Computed values

Q: What does r2SCAN give for ThAgPO (No. 129)?
A: The elastic stiffness constant C11 is 250 GPa, the elastic stiffness constant C12 is 88.1 GPa, the elastic stiffness constant C13 is 85.1 GPa, the elastic stiffness constant C33 is 156 GPa, the elastic stiffness constant C44 is 62.6 GPa and the elastic stiffness constant C66 is 78.7 GPa.

Task: estimate the r2SCAN result for Mg2NiAs2 (P63/mmc).
Answer: elastic stiffness constant C11 175 GPa, elastic stiffness constant C12 79.2 GPa, elastic stiffness constant C13 45.8 GPa, elastic stiffness constant C33 106 GPa and elastic stiffness constant C44 23.6 GPa

Q: What does r²SCAN+rVV10 give for palladium thiophosphate (No. 164)?
A: The elastic stiffness constant C11 is 28.5 GPa, the elastic stiffness constant C12 is 11.0 GPa, the elastic stiffness constant C13 is 14.8 GPa, the elastic stiffness constant C33 is 34.9 GPa, the elastic stiffness constant C44 is 15.4 GPa and the elastic stiffness constant C14 is 2.1 GPa.

Q: What does r2SCAN give for Ca3ZnAl3Si2 (P-62m)?
A: The elastic stiffness constant C11 is 111 GPa, the elastic stiffness constant C12 is 41.4 GPa, the elastic stiffness constant C13 is 36.3 GPa, the elastic stiffness constant C33 is 126 GPa and the elastic stiffness constant C44 is 60.2 GPa.

Q: What does r²SCAN+U give for SrMn₃O₆ (No. 9)?
A: The elastic stiffness constant C11 is 276 GPa, the elastic stiffness constant C12 is 42.7 GPa, the elastic stiffness constant C13 is 84.6 GPa, the elastic stiffness constant C22 is 114 GPa, the elastic stiffness constant C23 is 82.0 GPa and the elastic stiffness constant C33 is 205 GPa.

Task: estimate the r2SCAN result for BaAl₂P₂ (No. 11).
Answer: elastic stiffness constant C44 23.0 GPa, elastic stiffness constant C55 28.2 GPa, elastic stiffness constant C66 58.8 GPa, elastic stiffness constant C15 -1.9 GPa, elastic stiffness constant C25 -0.2 GPa and elastic stiffness constant C35 -14.1 GPa

Task: estimate the r2SCAN result for La₂ScTiS₆ (No. 14).
Answer: elastic stiffness constant C46 2.8 GPa

Task: estimate the r2SCAN result for SrLaCu2As2 (P-3m1).
Answer: elastic stiffness constant C11 165 GPa, elastic stiffness constant C12 49.3 GPa, elastic stiffness constant C13 39.0 GPa, elastic stiffness constant C33 116 GPa, elastic stiffness constant C44 44.8 GPa and elastic stiffness constant C14 1.6 GPa

Q: What does r2SCAN give for Pd₂Zn (No. 62)?
A: The elastic stiffness constant C44 is 64.3 GPa, the elastic stiffness constant C55 is 30.5 GPa and the elastic stiffness constant C66 is 57.3 GPa.

Q: What does r²SCAN+U give for CaMnF₄ (No. 15)?
A: The elastic stiffness constant C46 is -1.4 GPa.

Q: What does r2SCAN give for CaYSe₂F (No. 129)?
A: The elastic stiffness constant C11 is 119 GPa, the elastic stiffness constant C12 is 36.2 GPa, the elastic stiffness constant C13 is 40.5 GPa, the elastic stiffness constant C33 is 94.7 GPa, the elastic stiffness constant C44 is 2.4 GPa and the elastic stiffness constant C66 is 47.1 GPa.

Q: What does r2SCAN give for ScNiSi (No. 62)?
A: The elastic stiffness constant C44 is 107 GPa, the elastic stiffness constant C55 is 76.3 GPa and the elastic stiffness constant C66 is 63.0 GPa.